DFT results

At the r2SCAN level, Ca1 H5 Ir1 Mg1 in #129 shows a magnetic moment per atom of 0.00 μB/atom.

At the r2SCAN+rVV10 level, ordered K₀.₅Na₀.₅Po in #194 shows a volume of 39.5 Å³ per atom.

According to r2SCAN, Os1 Si3 Th1 in #107 has a magnetic moment per atom of 0.00 μB/atom.

At the r2SCAN level, lithium tetrafluoroaurate in #112 shows a theoretical E_gap of 2.49 eV.